Calculated properties

Compound & Space group & Case & Functional & Remark & Result \\
\hline
reaction Ru(PhEt)(chd)* → Ru(PhEt)* + chd* on Ru(10-15) precovered with 5.9 NH per nm² & - & 1.69 nm² cell, PhEt: ethylbenzene, chd: 1,3-cyclohexadiene & RPBE//rev-vdW-DF2 & a bond is so stretched that an adsorbate may be little more than its pieces; the layer rearranges into a higher form than its reference, and a lower one may exist; an adsorbate's ring lies on the surface, and has nearly left its metal; it may split as it lands; the search may have missed a lower arrangement of the layer; no saddle, as the path falls straight to the products; the reactant is unbound in this method, so this means little; the top lies below the separated reactants or products & maximum energy along the proposed reaction path, relative to the adsorbed reactant -0.20 eV \\
alpha-quartz silica & P3₂21, No. 154 & vacancy–C complex (Va_O–C_Si), net spin 0 μB at charge 0 and 1 μB at charge -1, in a metastable form at charge -1 & HSE06 & from an extrapolated curve; such values missed their lab check & Franck–Condon shift d_FC in charge state -1, from the geometry of charge state 0 1.95 eV; dimensionless Huang–Rhys coupling constant S for the defect relaxing in charge state -1 from its charge 0 geometry 66 \\
yttrium and phosphorus co-doped tetragonal-phase Hf₀.₅Zr₀.₅O₂ (P42/nmc), at 6.25% and 6.25% of cation sites, respectively & - & stress-free, one quasi-random Hf14Zr14Y2P2O64 cell & r2SCAN+rVV10 & this method missed its lab check; the tetragonal cell is distorted, and is tetragonal only on average & ΔE relative to the polar Pca2_1 phase -102.0 meV per formula unit \\
hydroxylated m-ZrO₂(1̄11) with 4.5 bridging OH groups per nm² & - & reaction O-H* + Zr(NMe2)4 → O-Zr(NMe2)3* + HNMe2 (first ligand exchange), 1.33 nm² cell & RPBE//r2SCAN+rVV10 & r2SCAN+rVV10 missed its lab check on barriers; a higher saddle may lie on the way; a lower path may exist; the path ends above the lowest product, and the step's own rise may be far lower & overall energy barrier including desorption (largest rise from any state to a later one) 1.14 eV \\
Mo substituting for Cu at the Σ5 (310)[001] symmetric tilt grain boundary in fcc Cu & - & one Mo atom per 0.20 nm² of boundary, pulled along its normal at 0 K with the lateral lattice held, 40-site bicrystal 3.6 Å across at its narrowest with boundaries 12 Å apart, strain counted from the clean bicrystal's length, tension positive & PBEsol & not fully relaxed & normal stress at 23.25% strain 15.2 GPa; normal stress at 24% strain 14.9 GPa \\
amorphous In-Ga oxide (In:Ga = 1:1) & - & Ga atom (bonded to 4 O; to 5 O without the defect; 2.28 Å from the defect) at interstitial H (charge -1; as a hydroxyl; nearest metals Ga at 2.3 Å, Ga at 2.6 Å, In at 2.6 Å, Ga at 2.6 Å and In at 2.7 Å) & HSE06 on r2SCAN geometries & such values missed their lab check; a learned potential made the glass; metals trap two of the electrons, and in HSE06 such forms are almost never as stable as charge +1; includes a lasting rearrangement of the glass & ⁷¹Ga NMR quadrupolar coupling parameter C_Q 27.8 MHz \\
2H-molybdenum disulfide & - & Nb–F complex (Nb_Mo–F_S), 2H polytype, at the measured lattice, charge 0 & r2SCAN & such values missed their lab check, which had only other elements & initial-state chemical shift of the molybdenum 3d binding energy for one atom 4.1 Å from the centre of the defect, referenced to the perfect lattice -0.11 eV; S 2p binding-energy shift from the defect-free crystal in the initial-state approximation (average of 2 atoms 4.1 Å from the defect center) 0.07 eV; initial-state chemical shift of the sulfur 2p binding energy for one atom 4.5 Å from the centre of the defect, referenced to the perfect lattice 0.15 eV \\
amorphous multicomponent oxide with In, Ga and Zn cations in a mole ratio of 1:2:1 & - & Ga atom (with a share of the trapped electrons; neighbours O at 1.85, 1.88 and 1.89 Å; nearest metal Ga at 2.47 Å; 1.59 Å from the defect) at an O vacancy (charge 0; the missing O was bonded to 1 In and 2 Ga; nearest metals Ga at 1.6 Å, Ga at 1.6 Å, In at 2.9 Å, Ga at 3.1 Å and Zn at 3.1 Å) & HSE06 ΔSCF on r2SCAN geometries & not checked against measurements; a learned potential made the glass & XPS chemical shift ΔE_b of the Ga 2p level relative to its mean in the defect-free film -0.73 eV \\